Computed values

tetragonal SrTiO3 (I4/mcm), Au on Ti's site, charge -3 by r²SCAN -> mean Bader charge on 3 Sr atoms at 3.5 Å from the defect centre 1.62 e, mean Bader charge on 2 Ti atoms at 4.0 Å from the defect centre 2.24 e, mean Bader charge on 2 Ti atoms at 4.6 Å from the defect centre 2.23 e